Simulation summary

Hf<sub>2</sub>Pd<sub>2</sub>In (P4/mbm) by r2SCAN → density 12.01 g/cm³, energy above competing phases 10 meV/atom, cohesive energy 5.34 eV/atom, states at Fermi level 0.47 per eV per atom
K<sub>2</sub>Pd<sub>2</sub>Sb (R-3m) by r²SCAN+rVV10 → density 3.73 g/cm³, energy above competing phases 81 meV/atom, cohesive energy 3.05 eV/atom
Pd<sub>2</sub>Si (P-62m) by revTPSS → density 9.63 g/cm³, states at Fermi level 0.20 per eV per atom [lab value: density = 9.46 g/cm³ (hexagonal, large cell)]
ordered Ta<sub>2</sub>Se<sub>0.5</sub>S<sub>0.5</sub> (P4mm) by optB88-vdW → density 12.56 g/cm³, energy above competing phases 30 meV/atom, states at Fermi level 0.61 per eV per atom
CaZn<sub>2</sub>Ge<sub>2</sub> (I4/mmm) by r2SCAN → density 5.47 g/cm³, energy above competing phases 23 meV/atom, cohesive energy 2.93 eV/atom, states at Fermi level 0.21 per eV per atom
Ba<sub>17</sub>SrCr<sub>12</sub>S<sub>36</sub> (C2) by HSE06 → density 4.47 g/cm³, energy above competing phases 44 meV/atom
CuIn<sub>3</sub>Sb<sub>2</sub>Te<sub>2</sub> (P-4m2) by r²SCAN+rVV10 → density 5.84 g/cm³, energy above competing phases 13 meV/atom, cohesive energy 3.09 eV/atom
BaAg<sub>2</sub>Al<sub>3</sub> (P6/mmm) by r2SCAN → density 5.57 g/cm³, energy above competing phases 32 meV/atom, states at Fermi level 0.32 per eV per atom
Sr2V3O9 (Cc) by r²SCAN+U → density 4.23 g/cm³, energy above competing phases -6 meV/atom
Pd<sub>3</sub>In<sub>2</sub>P (Cmcm) by r2SCAN → density 8.96 g/cm³, energy above competing phases 23 meV/atom, cohesive energy 3.95 eV/atom, states at Fermi level 0.37 per eV per atom
NaGe3SbTe5 (Cm) by r²SCAN+rVV10 → density 5.80 g/cm³, energy above competing phases 34 meV/atom, cohesive energy 3.09 eV/atom
Ti<sub>3</sub>Cu<sub>2</sub> (P4/nmm) by r2SCAN → density 6.08 g/cm³, energy above competing phases 13 meV/atom, cohesive energy 4.48 eV/atom, states at Fermi level 0.54 per eV per atom
Ca5Ga2N4 (Cmce) by PBEsol → density 3.50 g/cm³, energy above competing phases -19 meV/atom, states at Fermi level 0.20 per eV per atom [lab value: Ca5Ga2N4 (phase not stated): density = 3.42 g/cm³ (orthorhombic, X-ray density)]
α-K<sub>2</sub>ZnBr<sub>4</sub> by r²SCAN+rVV10 → density 3.44 g/cm³, energy above competing phases -17 meV/atom, cohesive energy 2.95 eV/atom
Cu2CdSnSeS3 (Cm) by r²SCAN+rVV10 → density 5.11 g/cm³, energy above competing phases 18 meV/atom, cohesive energy 3.62 eV/atom
Gd<sub>15</sub>Bi<sub>16</sub>InO<sub>48</sub> (R3) by r2SCAN → density 8.67 g/cm³, energy above competing phases 86 meV/atom, cohesive energy 5.34 eV/atom